DFT results

monoclinic hafnium oxide, Ta_Hf-Zr_Hf associate, charge -1, spin 1, about C1 symmetry, nucleus: Hf with 7 O at 2.04 to 2.26 Å, 3.4 Å from the atom with the most spin by r2SCAN on HSE06 geometries (remark: hardly checked against measurements for such a metal; the isotropic part lacks core polarization) -> ¹⁷⁷Hf isotropic hyperfine parameter a_iso 5.29 MHz, ¹⁷⁷Hf anisotropic hyperfine parameter b (A∥ = a + 2b) -0.12 MHz